Computed values

Calculations on a (001) slab of ThMn₂B₂C (#139) with r2SCAN yield a surface energy of 2.28 J/m². With r2SCAN, we obtain for a (101̄0) slab of MnCo₆Ni₆B (#148) a surface energy of 2.26 J/m². With r2SCAN, we obtain for a (111) slab of Li₃CuGa₄Si₈O₂₄ (#5) (remark: perhaps lowered by a distortion) a surface energy of 1.48 J/m². With r2SCAN+rVV10, we obtain for a (0001) slab of SrCa₂Sn₃Te₆ (#164) a surface energy of 0.41 J/m². Calculations on a (130) slab of KNd₂CuS₄ (#63) (another termination) with r2SCAN (remark: may be polar) yield a surface energy of 0.69 J/m². With r2SCAN, we obtain for a (001) slab of La₈Ta₇PO₃₂ (#1) a surface energy of 0.97 J/m². Calculations on a (101̄3) slab of Li₆Zn₂P (#164) with r2SCAN yield a surface energy of 0.76 J/m². With r2SCAN, we obtain for a (100) slab of TmNiC₂ (#38) (non-spin-polarized) a surface energy of 1.97 J/m². With r2SCAN, we obtain for a (210) slab of Mo₂GaB₂ (#127) a surface energy of 2.04 J/m². With r2SCAN, we obtain for a (101̄1) slab of In₂(CN₂)₃ (#167) a surface energy of 0.67 J/m². With r2SCAN+rVV10, we obtain for a (101̄4) slab of Mg₃Ge₂Se₂ (#166) a surface energy of 0.63 J/m². With r2SCAN, we obtain for a (100) slab of Ba₂CaWO₆ (#225) a surface energy of 1.08 J/m². Calculations on a (310) slab of La₂BiO₂ (#64) with r2SCAN yield a surface energy of 0.80 J/m². Calculations on a (101̄0) slab of Nb₅WOs₂ (#166) with r2SCAN yield a surface energy of 3.04 J/m². Calculations on a (001) slab of LaBi₁₁AuTa₃O₂₈ (#1) with r2SCAN yield a surface energy of 0.59 J/m². With r2SCAN, we obtain for the (312) surface of LiMnSe2 (I-42d) a surface energy of 0.45 J/m².